DFT results

When Si$_2$H$_6$* → SiH$_3$SiH$_2$* + H* on Mo(110) precovered with 7.1 F/nm² (1.12 nm² cell) is calculated with harmonic transition-state theory on r²SCAN+rVV10//rev-vdW-DF2 (remark: the same calculation in rev-vdW-DF2 missed its lab check on clean surfaces' barriers; the barrier may be far too high, as the path may not begin at the reactant's lowest pose; the layer rearranges into a higher form than its reference, and a lower one may exist), the log10 of the reaction probability per collision from the gas (300 °C, if the layer doesn't block it) is 0.0.